MgPt$_{2}$Si$_{2}$ (010) surface [C2/m], film 10.3 angstroms in thickness by HISS -> density of states N(E) averaged over approximately E$_{F}$ ± 0.2 eV 0.278 states/eV per atom
SrAg$_{3}$Ga (100) surface [I4mm], film 4.7 angstroms in thickness by HSE06 -> calculated energy gap 0.0 eV
Pb3SnS4 [Cmmm], In substituting for Pb (site 2 of 2), 1 in 12 by PBEsol -> energy of substitution 0.4 eV
LaPrAg2O5 [Cm] by PBEsol (remark: doubtful: the cell and its end members may not have kept one structure) -> energy of mixing ΔE$_{mix}$ (reference states: La$_{2}$Ag$_{2}$O$_{5}$ and Pr$_{2}$Ag$_{2}$O$_{5}$, both in space group C2/m) -13.18 meV per atom
NbVC (010) surface [Pnma], film 8.9 angstroms in thickness by SevenNet-l3i5 (machine-learned potential) -> specific surface energy 3.0 J m-2
Li2TeI6 [R-3] by rVV10 -> calculated energy gap 1.7 eV
Sr$_{3}$SSe$_{2}$ (010) surface [Immm], film 9.2 angstroms in thickness by HSE06 -> calculated min. direct gap 3.294 eV
RbGeSbBr$_{6}$ [P312], F$_\text{i}$[0] defect, simulation box of 27 atoms by DD-RSH-CAM -> calculated maximum bandgap in the neighbourhood of the Fermi energy 2.403 eV, largest atomic spin magnetic moment 0.070 Bohr magnetons